Calculated properties

wurtzite gallium nitride, P$_\text{N}$-F$_\text{i}$ associate, spin-polarized, total moment 0 μB at charge state +1 and 1 μB at charge state 0
functional: HSE06
remark: one charge is never the lowest (negative U); one vibration describes it poorly; such values missed their lab check
S$_{HR}$ in charge state +1, from the geometry of charge state 0: 67
effective phonon energy at charge +1, +1/0 configuration coordinate: 23 meV
effective phonon energy at charge 0, +1/0 configuration coordinate: 31 meV

bond-breaking step that turns adsorbed SiHI$_3$ into adsorbed SiHI$_2$ plus iodine adatom on Co/Si-terminated CoSi$_2$(110)
functional: harmonic transition-state theory on rev-vdW-DF2
remark: this method missed its lab check on barriers; an earlier saddle may be higher; it probably has a faster way to split; no saddle, and the path may rise further
log₁₀ of the forward rate constant k$_f$ (s⁻¹) at 200 °C: 11.0
log₁₀ of the forward rate constant k$_f$ (s⁻¹) at 300 °C: 11.3
log₁₀ of the forward rate constant k$_f$ (s⁻¹) at 400 °C: 11.5
log10 of the reverse reaction rate per site in s⁻¹ at unit coverages and 300 °C: -0.8
log10 of the reactive sticking coefficient at 300 °C: 0.0